Relaxed structures from a DFT study of these cases:
- the reaction Hf(NMe2)3* + F* + HNMe2(g) → Hf(NMe2)4* + HF(g) at a top Hf atom (originally bonded to 6 F) on amorphous HfOF2
- the reaction Hf(NMe2)4* → Hf vacancy + Hf(NMe2)4(g) at a top Hf atom (originally bonded to 6 F) on amorphous HfOF2
- the reaction Hf* + 4 F* → Hf vacancy + HfF4(g) at a top Hf atom (originally bonded to 6 F) on amorphous HfOF2
- the reaction Hf* + 4 F* + 4 HNMe2(g) → Hf vacancy + Hf(NMe2)4(g) + 4 HF(g) at a top Hf atom (originally bonded to 6 F) on amorphous HfOF2
- the reaction Hf(NMe2)3* + F* + Ga(NMe2)3(g) → Hf(NMe2)4* + GaF(NMe2)2(g) at a top Hf atom (originally bonded to 6 F) on amorphous HfOF2
- the reaction Hf* + 4 F* + 4 Ga(NMe2)3(g) → Hf vacancy + Hf(NMe2)4(g) + 4 GaF(NMe2)2(g) at a top Hf atom (originally bonded to 6 F) on amorphous HfOF2
- a top Hf atom (originally bonded to 6 F) carrying 3 NMe2 (the surface has 3 F fewer) on amorphous HfOF2
- a top Hf atom (originally bonded to 6 F) carrying 4 NMe2 (the surface has 4 F fewer) on amorphous HfOF2

They can include metastable forms and reference structures, such as a clean host or a free molecule. Learned potentials proposed many of the starting structures, and made any amorphous part.

A slab (C8F48H24Hf26N4O26), relaxed in r2SCAN+rVV10 with the first 36 atoms held:
136
Lattice="11.8 0 0 0 11.8 0 0 0 32.5" pbc="T T F"
F 8.302 3.018 6
F 3.425 2.494 6.614
F 1.346 1.052 7.099
F 0.21 4.776 7.08
F 6.943 0.965 7.198
F 10.165 1.207 7.404
F 5.303 10.45 7.397
O 11.278 10.572 7.471
O 2.032 9.123 7.688
Hf 8.49 2.426 7.787
F 11.496 7.227 7.981
Hf 2.991 1.745 8.289
F 5.58 5.36 8.307
F 3.144 11.524 8.331
F 10.253 3.521 8.374
Hf 11.736 0.439 8.486
Hf 0.27 9.194 8.462
Hf 3.799 9.376 8.499
O 4.122 7.472 8.623
O 7.626 3.801 8.783
Hf 11.379 5.32 8.775
F 4.939 1.356 8.904
F 7.758 10.149 8.856
Hf 6.371 11.631 8.862
F 3.465 3.66 9.016
F 1.748 5.72 8.99
F 9.46 5.774 9.131
O 8.056 1.02 9.328
O 1.35 1.747 9.431
Hf 3.831 5.732 9.371
F 10.28 8.85 9.618
Hf 7.201 5.455 9.745
O 7.505 7.398 9.68
O 0.691 10.729 9.743
O 5.174 10.18 9.813
O 10.751 1.074 10.111
F 0.107 4.188 10.304
F 2.788 9.295 10.31
Hf 8.431 8.897 10.457
F 11.391 6.574 10.576
O 5.396 5.438 10.711
F 6.276 0.162 10.909
F 9.198 10.884 10.993
Hf 8.945 1.102 11.126
Hf 0.357 2.325 11.142
F 3.154 6.314 11.195
F 3.442 11.614 11.21
F 9.856 2.874 11.417
F 7.313 2.432 11.544
O 2.204 3.092 11.59
F 8.007 5.134 11.57
F 4.869 8.135 11.669
Hf 1.543 10.476 11.731
O 7.06 9.584 11.77
O 0.523 8.759 11.852
Hf 5.03 10.317 11.864
O 0.931 0.64 12.052
F 4.782 2.439 12.136
O 9.221 8.176 12.195
Hf 4.908 6.194 12.542
Hf 11.179 7.3 12.467
F 7.826 0.531 12.88
O 3.23 9.928 12.92
F 10.231 0.686 12.964
O 11.792 2.877 13.078
O 10.065 5.531 13.144
F 5.336 0.193 13.228
Hf 3.108 3.007 13.214
F 6.134 4.431 13.168
O 6.74 6.849 13.153
Hf 6.446 1.981 13.389
O 3.578 4.916 13.406
O 0.725 6.006 13.358
Hf 7.522 8.655 13.502
O 0.621 10.703 13.654
F 8.084 3.197 13.801
Hf 8.106 5.339 13.806
O 5.636 9.469 13.843
Hf 0.166 0.929 13.983
O 3.981 7.21 14.074
F 2.184 1.431 14.269
Hf 11.371 4.445 14.29
F 11.085 8.351 14.338
F 4.804 2.498 14.522
F 8.632 7.256 14.647
Hf 3.794 9.085 14.646
F 1.778 3.918 14.656
Hf 2.324 6.092 14.703
H 8.855 0.139 14.835
O 1.916 8.099 15.107
F 7.856 9.895 15.104
H 9.115 1.832 15.305
F 9.61 4.516 15.301
Hf 0.594 9.591 15.32
F 11.414 2.459 15.379
C 8.559 0.92 15.524
N 7.087 1.177 15.452
F 7.118 5.267 15.459
F 2.487 10.45 15.644
H 4.089 0.717 15.826
F 0.43 5.566 15.794
H 6.504 7.807 15.768
F 11.699 11.649 15.752
H 7.493 3.154 16.162
C 6.883 2.29 16.433
F 3.117 5.674 16.402
H 8.854 0.623 16.538
H 5.846 2.598 16.482
H 5.103 7.039 16.5
N 5.028 9.192 16.531
Hf 6.419 10.995 16.499
C 5.774 7.901 16.571
C 3.994 0.847 16.909
H 3.978 1.927 17.105
F 11.617 9.34 17.056
H 3.017 0.442 17.198
H 8.298 8.716 17.195
H 7.199 1.982 17.433
H 6.321 7.807 17.513
N 5.07 0.177 17.618
H 3.524 8.242 17.707
C 4.139 9.151 17.722
H 3.491 10.02 17.752
C 8.505 9.383 18.03
H 9.569 9.633 17.988
N 7.691 10.596 17.977
H 4.732 9.129 18.643
H 9.194 0.003 18.829
C 4.886 0.295 19.048
H 7.552 0.656 18.971
H 8.319 8.833 18.961
C 8.14 11.539 18.987
H 3.872 11.786 19.337
H 5.01 1.336 19.381
H 5.594 11.469 19.587
H 8.057 11.103 19.991
